DFT results

Task: estimate the PBE+D3(BJ) result for ScSbSe2Te (space group R3m) (+1.5% uniaxial strain along [1-100]).
Answer: average volume per atom 26 Å³ per atom

Task: estimate the PBE result for rhombohedral YLuSe2F2 (space group R-3m) (biaxial ε_∥ = +1.6%, (0001) plane).
Answer: average volume per atom 21 Å³ per atom

Task: estimate the PBEsol result for Pb2ZrSnO6 (space group I4mm).
Answer: average volume per atom 14 Å³ per atom

Q: What does PBE+D3 give for monoclinic Ga4PAsSb2 (space group Pm) (under uniaxial strain of -1.2% in the [100] direction)?
A: The average volume per atom is 26 Å³ per atom.